According to r2SCAN with spin–orbit coupling, YAl2N3 (space group Cmc21) has a VB spin splitting of 0.00 meV and a conduction-band spin splitting Δc of 0.00 meV.